Computed values

Compound	Space group	Theory	Computed minimum direct energy gap [eV]
Rb₅AuSn₄ intermetallic	Cm	r²SCAN	0.77
Rb2K2AuSb	P-6m2	HSE	1.33
CsReON2	Pbcm	r²SCAN	2.39
SrAlTaO5	C2/c	HSE	5.63